r²SCAN+rVV10 on rescaled rev-vdW-DF2 geometries gives B diffusion into the Si-terminated MnP-type RhSi(011) surface (axes b < a < c, 1.3 B atoms/nm², from its most stable site up to 2.15 Å deep to that 2.15 to 4.3 Å deep) (remark: not checked against measurements; metastable, as a structure with a displaced host atom lies lower) an overall activation barrier E$_a$ (not ZPE-corrected) of 1.43 eV.
r²SCAN with semicore states gives an O atom (bonded to 3 In at 2.06 to 2.15 Å) in amorphous InGaO_x (In/Ga = 1/2) (defect-free, quenched sample 5) (remark: such values missed their lab check; a learned potential made the glass) a ¹⁷O C_Q of 3.12 MHz.
HSE06 hybrid DFT gives zirconium on the silicon site near the interface of o-Hf$_{0.5}$Zr$_{0.5}$O$_2$(100) on a-SiO$_2$ (1.1 Å into the amorphous SiO2 from interface 1, at a site bonded to 4 O) (remark: one site in one model; a metastable level; this method missed its lab check; includes rebonding) a Franck–Condon level for the +1 → 0 charge change, measured up from the VBM of orthorhombic Hf$_{0.5}$Zr$_{0.5}$O$_2$ of 3.13 eV, a reorganisation energy released in charge state 0 after vertical charge transition from +1 of 2.40 eV and a ΔQ (+1/0) of 9.3 amu^½ Å.
HSE06 ΔSCF predicts that an Al atom (bonded to 4 O at 1.71 to 1.86 Å; 2.8 Å from the defect's centre; 0.7 Å into the amorphous Al2O3 from the interface) at an O vacancy (charge +2; 0.5 Å into the amorphous Al2O3 from the interface) in a stack of amorphous Al$_2$O$_3$ on an amorphous SiO$_2$ substrate (remark: atoms' shifts narrowly missed their lab check; one small model of the interface; includes a wider rearrangement of the stack; the frozen core made Al's shifts 12% off in test molecules) has an E$_B$ − ⟨E$_B$⟩ for Al 2p (average taken inside the amorphous Al$_2$O$_3$ without the defect) of 1.30 eV.
ωB97M-V/SMD//B3LYP-D4 predicts that the first transition state in the aqueous cleavage of the In-P bond of In(OH)2(H2O)-PH2 (a cluster model of InP) by OH⁻ (6 further explicit waters, etchant at 1 mol/L, hydrolysis; at this point: In-P breaks) has a Wiberg bond order (WBO) of the indium–phosphorus bond to the leaving group of 0.21, a central In atomic charge (IAO) of 1.48 e and an IAO-derived partial atomic charge on the P being displaced of -0.58 e.
rev-vdW-DF2 gives the reaction AlH(CH3)F* → AlH(CH3)* + F* on Al/Ru-terminated RuAl(110) (remark: this method puts whole depositions too far uphill) a reaction energy for separately adsorbed reactants and products of 0.50 eV.
PBE0-D3(BJ) on r²SCAN+rVV10 geometries gives one Ne atom in TiSi$_2$O$_6$ with an amorphous structure (remark: not checked against measurements; a learned potential made the glass) a median permeation barrier over 5 cells (highest point on the lowest-barrier path through the glass, relative to the free gas) of 0.49 eV.
r2SCAN meta-GGA gives C-for-Si substitution near the SiO$_2$/Si$_3$N$_4$ interface (1.8 Å into the amorphous SiO2 from interface 2, at a site bonded to 1 N + 3 O, Fermi level at the VBM of amorphous Si3N4, against graphite and Si) (remark: one site in one model; includes a wider rearrangement of the stack; not checked against measurements) a defect formation energy E$_f$ for q = 0 of 3.91 eV.
r²SCAN+rVV10 gives the reaction H(surface) + HI(g) → I(surface) + H2(g) on Si(110), with one H on each top Si atom, after replacing 7.2 H per nm² by I (1.25 nm² cell) (remark: this method missed its lab check on metals; a rebuilt layer, which a real surface needn't reach) an integral reaction energy at this coverage, averaged from zero coverage of -0.65 eV and an average reaction energy from 4.8 per nm² to this coverage of -0.41 eV.
HSE06 + one-dimensional multiphonon theory predicts that Ni$_{\mathrm{La}}$ in hexagonal La$_2$O$_3$ [No. 164] (net spin 4 μB at charge +1 and 3 μB at charge 0) (remark: the same atoms are lower as another defect; the host also self-traps holes; from an extrapolated curve; such values missed their lab check badly, and real capture can be far faster) has a hole trapping cross-section at room temperature, direct multiphonon mechanism, trap charge 0 before capture of 4.7e-15 cm², a hole trapping cross-section at 150 K, direct multiphonon mechanism, trap charge 0 before capture of 6.2e-15 cm², a hole trapping cross-section at 450 K, direct multiphonon mechanism, trap charge 0 before capture of 3.9e-15 cm², a direct multiphonon hole capture coefficient at room temperature for the defect in charge state 0 of 3.7e-08 cm³/s and a local Arrhenius activation energy of the cross-section for capturing a hole at charge 0, near 300 K of -0.01 eV.
RPBE//rev-vdW-DF2 gives H adatom on the Si-terminated (011) facet of IrSi, with lattice parameters b < a < c and 4.4 PF$_3$ per nm² preadsorbed (1.57 nm² cell) (remark: the same calculation in rev-vdW-DF2 missed its lab check on clean surfaces) an E$_{form}$ (ref. H$_2$(g)) of -0.18 eV and an E$_{ads}$ − E$_{ads}$(clean surface), positive if weaker of 0.06 eV.
ωB97M-V/SMD//B3LYP-D4 predicts that the transition state in the aqueous oxidation of the Ge-Ge bond of GeH2(OH)-GeH3 (a cluster model of germanium) by H2O2 with NH3 (3 further explicit waters, etchant at 1 mol/L, its parts already together, one-step oxidation; at this point: 2 Ge-O bonds form, Ge-Ge breaks, O-O breaks and H transfer) has a Wiberg bond index of the Ge–Ge bond to the leaving group of 0.64, a central Ge atomic charge (IAO) of 0.87 e, an IAO-derived partial atomic charge on the Ge being displaced of 0.14 e and a WBI of the forming Ge–O bond of 0.56.
DFT (PBEsol) gives layered hexagonal (held flat) ZnO with Li on 16.7% of the cation sites and Al on 16.7% of the cation sites (stress-free, one quasi-random Zn32Li8Al8O48 cell) (remark: not checked against measurements) a lattice constant a of 3.399 Å and a c-axis lattice parameter of 4.300 Å.
r²SCAN with HSE06 band edges gives Nb$_{\mathrm{Y}}$ in YAl$_3$N$_4$ [No. 8] (an ordered alloy) (remark: such peaks were too low in GaN) a luminescence peak if a centre of charge +1 captures a hole radiatively of 2.01 eV.
r²SCAN+rVV10 gives the band of the O-H stretch of hydrogen-bonded OH bonded to Si (one mode per cell) at the reacting site after the step O-H* + (O)2Hf(C5H5)(NMe2)* → (O)3Hf(C5H5)* + HNMe2 (earlier: HfCp(NMe2)3 binds at O-H and loses NMe2 as HNMe2, then the grafted group loses NMe2 as HNMe2 to another O-H) on amorphous SiO$_2$ slab bearing 4.1 OH per square nanometer of surface (1.5 nm² cell) (remark: not checked against measurements; one small patch, and a learned potential made the glass; the product may have lower forms) an infrared intensity I$_⊥$ (per cell, field perpendicular to the surface plane) of 0.0 km/mol.
HSE06 hybrid DFT predicts that the Ti$_{\mathrm{Si}}$–Cl$_{\mathrm{C}}$ pair in 4H-SiC [No. 186] (4H polytype, charge 0, spin 1/2, on the quasi-cubic site of C and the quasi-cubic site of Si, about Cs symmetry, nucleus: C with 3 Si at 1.83 to 1.84 Å and 1 Ti at 2.03 Å, 2.03 Å from the atom with the most spin, mean of 2 alike) (remark: the ground state is unsure) has a smallest-magnitude principal value of the ¹³C hyperfine tensor of -3.79 MHz, an intermediate-magnitude principal value of the ¹³C hyperfine tensor of -9.67 MHz, a largest-magnitude principal component of the carbon-13 HFC tensor of -12.0 MHz and a core contribution to A$_{iso}$(¹³C) of -0.87 MHz.
LAK ΔSCF on r²SCAN geometries gives an In atom (neighbours O at 2.05, 2.06, 2.19 and 2.48 Å; H at 1.82 Å; nearest metal In at 3.14 Å; 1.82 Å from the defect) at an O vacancy holding two H (charge +2; as one H on metal and a hydroxyl; the missing O was bonded to 4 In; nearest metals In at 2.0 Å, In at 2.3 Å, In at 2.4 Å, In at 2.9 Å and In at 4.0 Å) in glassy In$_2$O$_3$ (remark: not checked against measurements; a learned potential made the glass; without the cell's charged background, about 0.2 eV higher per unit of positive charge) an In 3d core-level shift (CLS) from the mean In binding energy in the pristine film of 0.67 eV.
harmonic transition-state theory on optB88-vdW//rev-vdW-DF2 predicts that the dissociation of adsorbed CH$_3$CHCH$_2$ into adsorbed CH$_3$CHCH and H on the Si/Ti-terminated Ti$_5$Si$_3$(0001) surface (remark: the same calculation in rev-vdW-DF2 missed its lab check on barriers; the program warned about an electronic state) has a log10(k$_f$/s⁻¹) at 200 °C of 6.0, a log10(k$_f$/s⁻¹) at 300 °C of 7.2, a log10(k$_f$/s⁻¹) at 400 °C of 8.1, a base-10 logarithm of the per-site reverse rate constant in s⁻¹ at 300 °C and unit coverages of -3.2 and a log10 of the reaction probability per incident gas molecule at 300 °C of 0.0.
r2SCAN meta-GGA predicts that Ni on Hf's site at the I2 stacking fault on (0001) in Hf [P63/mmc] has a nearest-neighbor distance of Ni on the site nearest the fault plane of 2.755 Å, a shortest bond length of Ni in the bulk-like region away from the fault of 2.66 Å and a defect relaxation volume away from the fault, in the bulk-like region of -10.2 Å^3.
ωB97M-V//r²SCAN+rVV10 gives BCl3 adsorbed on Ge(111), with one Cl on each top Ge atom (coverage 0.80 per nm², intact) (remark: not checked against measurements) a ΔE$_{ads}$ (negative means binding) of -0.30 eV.
HSE06 on r²SCAN geometries predicts that an O atom (bonded to 1 Ga and 2 Zn; 3.68 Å from the defect) at an O vacancy (charge +2; the missing O was bonded to 1 Ga and 3 Zn; nearest metals Zn at 2.0 Å, Zn at 2.4 Å, Zn at 2.6 Å, Ga at 2.6 Å and Zn at 3.0 Å) in amorphous GaZnO_x (Ga/Zn = 1/5) (remark: such values missed their lab check; a learned potential made the glass) has a ¹⁷O C_Q of 3.49 MHz.
r²SCAN with half a core hole gives an O atom (of a hydroxyl; neighbours Ga at 1.87 Å (which has 4 O), Ga at 2.06 Å (5 O); H at 0.972 Å; 0.97 Å from the defect) at interstitial H (charge +1; as a hydroxyl; nearest metals Ga at 2.4 Å, Ga at 2.4 Å, Ga at 2.9 Å, Ga at 3.1 Å and Ga at 3.7 Å) in amorphous GaZnO_x (Ga/Zn = 1/1) (1 eV broadening, energy scale calibrated to ZnO's measured peak) (remark: such values missed their lab check; a learned potential made the glass) an O K-edge XANES onset energy at σ = 0.25 Mb of 534.30 eV, a center of gravity of the O K-edge absorption from 528 to 548 eV of 540.19 eV, an O K-edge XANES peak energy (peak 1 of 2) of 538.4 eV and an O K-edge absorption peak energy (2nd of 2 peaks) of 546.0 eV.
r²SCAN+rVV10 gives RuO$_4$/GaN(0001) with OH and H$_2$O on the top-layer Ga atoms in a 3:1 ratio (coverage 0.95 per nm², intact) (remark: the slab has an unscreened polarization field; the surface is metastable, as it has a lower form) a d$_{min}$(H···O) for O-H···O hydrogen bonds donated by the surface of 2.11 Å and a largest Ru-O bond length change upon adsorption of 0.006 Å.
HSE06 on r²SCAN geometries gives an O atom (bonded to 1 In and 2 Ga; 3.92 Å from the defect) at an O vacancy holding two H (charge +2; as one H on metal and a hydroxyl; the missing O was bonded to 1 In, 1 Ga and 1 Zn; nearest metals Zn at 1.9 Å, Ga at 1.9 Å, In at 2.3 Å, Ga at 3.3 Å and In at 3.7 Å) in amorphous multicomponent oxide with In, Ga and Zn cations in a mole ratio of 3:2:1 (remark: such values missed their lab check; a learned potential made the glass) a ¹⁷O C_Q of 5.16 MHz.